We ran r²SCAN on K4InBrCl4 in Cm, No. 8 (remark: doubtful) and found that its m_e* is 0.65 m0. When W2C in P-31m is calculated with r²SCAN, the average DOS within approximately ±0.2 eV of the Fermi level is 0.548 states/eV per atom. We ran GGA-PBEsol on a neutral nickel-site vacancy (V(Ni)) in Na4NiTeO6 in P-1, No. 2 (48-site supercell, all Δμ = 0 relative to the elemental phases) (remark: doubtful) and found that its defect formation enthalpy ΔH_f is 1.74 eV. When fluorine-site oxygen (O(F)) (site 4 of 6) in BaBi2F12 in P-1, No. 2 (site fraction 1/24) is calculated with SevenNet-0+D3(BJ) (machine-learned potential), the substitution energy E_sub is 2.91 eV. When Tl3AsSeS2 in Cm is calculated with r²SCAN, the enthalpy of formation is -0.40 eV/atom. We ran HSEsol on the (010) surface of In2AlNP2 in Imm2 (9.8 Å film) and found that its computed lowest direct band-gap energy E_dir is 0.718 eV. When platinum-site gold (Au(Pt)) in Mo6PtAg in Pm-3, No. 200 (site fraction 1/4) is calculated with r²SCAN, the length of lattice vector a is 5.010 Å, the average distance from the dopant site to its 12 nearest neighbors is 2.813 Å and the volume change per atom is 0.346 %. When copper-site silver (Ag(Cu)) (7-fold site) in SrCuBi in R3m, No. 160 (site fraction 1/8) is calculated with LDA, the average DOS within approximately ±0.4 eV of the Fermi level is 0.214 states/eV per atom. When the (11-20) surface plane of NiAuIn2 in P-3m1, No. 164 (4.2 Å thick) is calculated with r²SCAN, the surface energy γ is 0.99 J/m2. We ran GGA-PBEsol on CuRh5Al9 in R3, No. 146 and found that its cell volume per atom is 15.1 Å^3/atom. We ran r²SCAN on a neutral nickel-site vacancy (V(Ni)) in Fe5PtPdNi in Pmm2, No. 25 (32-atom supercell) and found that its spin polarization near the Fermi level is -63.31 %, its total spin magnetic moment of the cell is 65.11 μB and its largest local magnetic moment (spin contribution) is 3.177 μB. When ScRhAs in Pnma is calculated with r²SCAN, the cell volume per atom is 16.4 Å^3/atom. We ran GGA-PBEsol on a neutral nickel-on-hafnium antisite (Ni(Hf)) in Hf3Rh3Ni2B in P-62m, No. 189 (27-site supercell, all Δμ = 0 relative to the elemental phases) and found that its defect formation enthalpy ΔH_f is 2.18 eV. We ran GGA-PBEsol on a neutral nitrogen-site vacancy (V(N)) (site 3 of 4) in ordered Sc0.5Al0.5N in P2/m, No. 10 (24-atom supercell) and found that its computed occupied-unoccupied gap is 0.000 eV. When a sheet of GeSe in R-3m (3 layers) is calculated with LDA (remark: doubtful: the gap is so narrow that the bands may be inverted), the m_e* is 0.26 m0. When Mn2FeCo in I4/mmm, No. 139 is calculated with PBEsol+DMFT, the maximum long-time d-shell magnetic moment in the paramagnetic phase is 0.845 μB and the max. instantaneous d moment is 2.211 μB. We ran HSE on HgRhF6 in R-3, No. 148 (remark: doubtful) and found that its computed max. energy gap near E_F is 2.050 eV. When the (10-10) surface plane of CaAs in P-62m, No. 189 (4.5 Å thick) is calculated with BEEF-vdW, the average DOS within approximately ±0.2 eV of the Fermi level is 0.310 states/eV per atom. We ran HSEsol on Rb2CaCl2I2 in I4/mmm, No. 139 and found that its computed lowest direct band-gap energy E_dir is 5.020 eV and its orientationally averaged effective hole mass (harmonic average) is 1.316 m0. When the (10-10) surface plane of NiAl6 in R-3, No. 148 (10.5 Å thick) is calculated with GGA-PBEsol, the work function Φ is 4.16 eV. We ran HISS on platinum-site indium (In(Pt)) in Pt2CuAl in P4/mmm, No. 123 (site fraction 1/16) and found that its average DOS within approximately ±0.4 eV of the Fermi level is 0.173 states/eV per atom. When Ag3Al5 in Cm is calculated with HSE, the average DOS within approximately ±0.2 eV of the Fermi level is 0.190 states/eV per atom. When the (010) surface plane of Be2Zn3SSe4 in Cm, No. 8 (7.6 Å thick) is calculated with GGA-PBEsol, the ionization potential (IP) is 5.86 eV. We ran HSE on a neutral H vacancy (site 2 of 2) in Li3RhH4 in Cmcm (48-atom cell) and found that its computed max. energy gap near E_F is 0.915 eV, its computed occupied-unoccupied gap is 0.915 eV and its total spin magnetic moment of the cell is 1 μB.